Task: estimate the DFT-r2SCAN result for Ga7Al3 (C2/m).
Answer: volume-normalized absorption cross section of a small nanosphere in water (400–700 nm) 1.6 μm²/μm³ and volume-normalized absorption cross section of a small nanosphere in water (700–1350 nm) 0.50 μm²/μm³

Q: What does DFT-r2SCAN give for the Ca-Au-Zn compound CaAu₂Zn₃ (P6/mmm, no. 191)?
A: The volume-normalized absorption cross section of a small nanosphere in water (400–700 nm) is 21 μm²/μm³ and the volume-normalized absorption cross section of a small nanosphere in water (700–1350 nm) is 1.9 μm²/μm³.

Task: estimate the DFT-r2SCAN result for YbHf₂H₇ (ytterbium hafnium hydride) (I4mm, no. 107).
Answer: volume-normalized absorption cross section of a small nanosphere in water (400–700 nm) 22 μm²/μm³ and volume-normalized absorption cross section of a small nanosphere in water (700–1350 nm) 7.7 μm²/μm³

Q: What does DFT-r2SCAN give for Hf₂Ni₆Ge (hafnium nickel germanide) (P3̄m1, no. 164)?
A: The volume-normalized absorption cross section of a small nanosphere in water (400–700 nm) is 16 μm²/μm³ and the volume-normalized absorption cross section of a small nanosphere in water (700–1350 nm) is 4.1 μm²/μm³.

Task: estimate the DFT-r2SCAN result for Rh₅SnAs (rhodium tin arsenide) (P4/mmm, no. 123).
Answer: volume-normalized absorption cross section of a small nanosphere in water (400–700 nm) 13 μm²/μm³ and volume-normalized absorption cross section of a small nanosphere in water (700–1350 nm) 4.7 μm²/μm³

Task: estimate the DFT-r2SCAN result for La2GaAl (P4/mmm).
Answer: volume-normalized absorption cross section of a small nanosphere in water (400–700 nm) 14 μm²/μm³ and volume-normalized absorption cross section of a small nanosphere in water (700–1350 nm) 3.1 μm²/μm³

Q: What does DFT-r2SCAN give for Ni₃AsS (Pmc2₁, no. 26)?
A: The volume-normalized absorption cross section of a small nanosphere in water (400–700 nm) is 19 μm²/μm³ and the volume-normalized absorption cross section of a small nanosphere in water (700–1350 nm) is 5.3 μm²/μm³.

Task: estimate the DFT-r2SCAN result for VRu₃Si₂ (vanadium ruthenium silicide) (P4/mmm, no. 123).
Answer: volume-normalized absorption cross section of a small nanosphere in water (400–700 nm) 7.7 μm²/μm³ and volume-normalized absorption cross section of a small nanosphere in water (700–1350 nm) 4.8 μm²/μm³

Q: What does DFT-r2SCAN give for BaPd5Ga2 (Immm)?
A: The volume-normalized absorption cross section of a small nanosphere in water (400–700 nm) is 15 μm²/μm³ and the volume-normalized absorption cross section of a small nanosphere in water (700–1350 nm) is 5.3 μm²/μm³.

Q: What does DFT-r2SCAN give for Cu₅As (copper arsenide) (P6̄2m, no. 189)?
A: The volume-normalized absorption cross section of a small nanosphere in water (400–700 nm) is 16 μm²/μm³ and the volume-normalized absorption cross section of a small nanosphere in water (700–1350 nm) is 4.4 μm²/μm³.

Q: What does r2SCAN+rVV10 give for LaIn₂SnTe₄ (lanthanum indium tin telluride) (P2/m, no. 10)?
A: The volume-normalized absorption cross section of a small nanosphere in water (400–700 nm) is 10 μm²/μm³ and the volume-normalized absorption cross section of a small nanosphere in water (700–1350 nm) is 3.4 μm²/μm³.

Task: estimate the DFT-r2SCAN result for La8CuSi2 (C2/m).
Answer: volume-normalized absorption cross section of a small nanosphere in water (400–700 nm) 17 μm²/μm³ and volume-normalized absorption cross section of a small nanosphere in water (700–1350 nm) 4.4 μm²/μm³

Q: What does DFT-r2SCAN give for ScAgIn (P-6m2)?
A: The volume-normalized absorption cross section of a small nanosphere in water (400–700 nm) is 20 μm²/μm³ and the volume-normalized absorption cross section of a small nanosphere in water (700–1350 nm) is 4.3 μm²/μm³.

Q: What does DFT-r2SCAN give for NpCuPO (P4/nmm, no. 129)?
A: The volume-normalized absorption cross section of a small nanosphere in water (400–700 nm) is 18 μm²/μm³ and the volume-normalized absorption cross section of a small nanosphere in water (700–1350 nm) is 5.1 μm²/μm³.

Task: estimate the DFT-r2SCAN result for Sc₃Ag₄Si₄ (scandium silver silicide) (Immm, no. 71).
Answer: volume-normalized absorption cross section of a small nanosphere in water (400–700 nm) 16 μm²/μm³ and volume-normalized absorption cross section of a small nanosphere in water (700–1350 nm) 6.3 μm²/μm³

Task: estimate the DFT-r2SCAN result for the Ti-Rh-In compound TiRhIn (P6̄2m, no. 189).
Answer: volume-normalized absorption cross section of a small nanosphere in water (400–700 nm) 12 μm²/μm³ and volume-normalized absorption cross section of a small nanosphere in water (700–1350 nm) 3.3 μm²/μm³

Q: What does DFT-r2SCAN give for Sr₃Pd₂As₄ (strontium palladium arsenide) (C2/m, no. 12)?
A: The volume-normalized absorption cross section of a small nanosphere in water (400–700 nm) is 13 μm²/μm³ and the volume-normalized absorption cross section of a small nanosphere in water (700–1350 nm) is 5.8 μm²/μm³.

Q: What does DFT-r2SCAN give for Hf₆Ge₂B (P6̄2m, no. 189)?
A: The volume-normalized absorption cross section of a small nanosphere in water (400–700 nm) is 15 μm²/μm³ and the volume-normalized absorption cross section of a small nanosphere in water (700–1350 nm) is 4.2 μm²/μm³.

Q: What does DFT-r2SCAN give for the Sc-Rh-Sn compound Sc₃Rh₂Sn (P4/mmm, no. 123)?
A: The volume-normalized absorption cross section of a small nanosphere in water (400–700 nm) is 16 μm²/μm³ and the volume-normalized absorption cross section of a small nanosphere in water (700–1350 nm) is 5.2 μm²/μm³.

Task: estimate the DFT-r2SCAN result for the Y-Ti-Ir compound Y₄TiIr₅ (P4/mmm, no. 123).
Answer: volume-normalized absorption cross section of a small nanosphere in water (400–700 nm) 18 μm²/μm³ and volume-normalized absorption cross section of a small nanosphere in water (700–1350 nm) 4.6 μm²/μm³

Q: What does DFT-r2SCAN give for the Sr-Ag-Ga-Sn compound Sr₂Ag₄GaSn₃ (P4̄m2, no. 115)?
A: The volume-normalized absorption cross section of a small nanosphere in water (400–700 nm) is 29 μm²/μm³ and the volume-normalized absorption cross section of a small nanosphere in water (700–1350 nm) is 4.8 μm²/μm³.

Q: What does DFT-r2SCAN give for the La-Au-Zn-In compound La₂Au₃ZnIn₄ (P4̄m2, no. 115)?
A: The volume-normalized absorption cross section of a small nanosphere in water (400–700 nm) is 18 μm²/μm³ and the volume-normalized absorption cross section of a small nanosphere in water (700–1350 nm) is 6.5 μm²/μm³.

Task: estimate the DFT-r2SCAN result for the La-Mg-Pt compound La₃MgPt₈ (R3m, no. 160).
Answer: volume-normalized absorption cross section of a small nanosphere in water (400–700 nm) 14 μm²/μm³ and volume-normalized absorption cross section of a small nanosphere in water (700–1350 nm) 4.9 μm²/μm³

Q: What does DFT-r2SCAN give for La2Ni5Zn5 (Pmmm)?
A: The volume-normalized absorption cross section of a small nanosphere in water (400–700 nm) is 21 μm²/μm³ and the volume-normalized absorption cross section of a small nanosphere in water (700–1350 nm) is 5.2 μm²/μm³.

Task: estimate the DFT-r2SCAN result for the Sr-Ca-La-Co compound SrCaLa₂Co (P4/mmm, no. 123).
Answer: volume-normalized absorption cross section of a small nanosphere in water (400–700 nm) 23 μm²/μm³ and volume-normalized absorption cross section of a small nanosphere in water (700–1350 nm) 6.8 μm²/μm³

Q: What does DFT-r2SCAN give for tetragonal Mo₅Si₃ (I4/mcm, no. 140)?
A: The volume-normalized absorption cross section of a small nanosphere in water (400–700 nm) is 11 μm²/μm³ and the volume-normalized absorption cross section of a small nanosphere in water (700–1350 nm) is 3.8 μm²/μm³.

Q: What does DFT-r2SCAN give for Mn₃SiC (Cmcm, no. 63)?
A: The volume-normalized absorption cross section of a small nanosphere in water (400–700 nm) is 15 μm²/μm³ and the volume-normalized absorption cross section of a small nanosphere in water (700–1350 nm) is 5.0 μm²/μm³.

Task: estimate the DFT-r2SCAN result for PdGe₂ (palladium germanide) (Cmce, no. 64).
Answer: volume-normalized absorption cross section of a small nanosphere in water (400–700 nm) 11 μm²/μm³ and volume-normalized absorption cross section of a small nanosphere in water (700–1350 nm) 4.4 μm²/μm³

Q: What does DFT-r2SCAN give for Ru₂TaSi (ruthenium tantalum silicide) (I4/mmm, no. 139)?
A: The volume-normalized absorption cross section of a small nanosphere in water (400–700 nm) is 4.9 μm²/μm³ and the volume-normalized absorption cross section of a small nanosphere in water (700–1350 nm) is 3.8 μm²/μm³.

Task: estimate the DFT-r2SCAN result for the La-Ag-Ga compound La₃Ag₃Ga₂ (Cmcm, no. 63).
Answer: volume-normalized absorption cross section of a small nanosphere in water (400–700 nm) 25 μm²/μm³ and volume-normalized absorption cross section of a small nanosphere in water (700–1350 nm) 5.7 μm²/μm³

Q: What does DFT-r2SCAN give for the Ni-Zn compound Ni₃Zn₅ (I4/mmm, no. 139)?
A: The volume-normalized absorption cross section of a small nanosphere in water (400–700 nm) is 19 μm²/μm³ and the volume-normalized absorption cross section of a small nanosphere in water (700–1350 nm) is 4.6 μm²/μm³.

Q: What does DFT-r2SCAN give for the Ag-Au-Zn compound AgAu₂Zn₆ (C2/m, no. 12)?
A: The volume-normalized absorption cross section of a small nanosphere in water (400–700 nm) is 12 μm²/μm³ and the volume-normalized absorption cross section of a small nanosphere in water (700–1350 nm) is 2.5 μm²/μm³.